According to r²SCAN, NiPdSi$_2$ (space group P2$_1$) (under biaxial strain of +3% in the (100) plane) has a d$_{max}$ from Pd to its first coordination shell of 3.359 Å and a relative change in the (100) interplanar spacing of -3.651 %.

According to GLLB-SC, GaAl$_3$N$_4$ (space group C2/m) has a hole effective mass (harmonic mean over directions) of 0.598 m_e.

At the LDA level, WSTe (space group Cm) (uniaxial strain ∥ [100]: -1.6%) shows a hole effective mass (harmonic mean over directions) of 0.950 m_e.

At the PBEsol level, MnZnSe$_2$ (space group P3m1) shows a total magnetic moment per atom of 1.2 Bohr magnetons per atom.

At the LDA level, face-centered cubic Al (3 GPa) shows an electronic density of states near the Fermi level (within about 0.2 eV) of 0.376 states/eV per atom and a Fermi-surface average of v$_F$ of 14.91 10⁵ m/s.

According to r²SCAN, Y$_3$InGa$_2$N$_6$ (space group P3m1) has a calculated minimum direct band gap of 1.243 eV.

At the PBE level, MgFeNi3Al5 (space group No. 156) shows a lattice parameter a of 4.064 Å and a length of lattice vector c of 10.10 Å.

At the PBEsol level, HfHg$_2$ (space group Fd$\bar{3}$m) (remark: without LO-TO splitting) shows a highest optical phonon frequency at Γ of 219 cm-1.

At the PBE level, Fe2PtPdNi8 (space group Pm) (-4.5% uniaxial strain along [001]) shows a d$_{max}$ from Pt to its first coordination shell of 2.705 Å and an average transverse strain of 1.789 %.

According to PBE, Ru$_2$Ir (space group Immm) has a formation energy per atom of 0.0 eV per atom.

At the PBE level, Ta3Co3C (space group Fd-3m) shows an average volume per atom of 13 Å³/atom.

Experimentally, unstrained LaMn2Ge2 (ThCr2Si2 type, I4/mmm) has a = 4.198, c = 10.985 Å (powder, X-ray diffraction). At the PBE level, LaMn2Ge2 (space group I4/mmm) (-3% biaxial strain in the (001) plane) shows a lattice parameter a of 3.934 Å, a length of lattice vector c of 11.55 Å, a mass density of 7.322 g/cm³, an avg. NN distance r$_{NN}$ of 2.571 Å, a minimum distance from La to its nearest neighbors of 3.144 Å and a d$_{max}$ from La to its first coordination shell of 3.494 Å.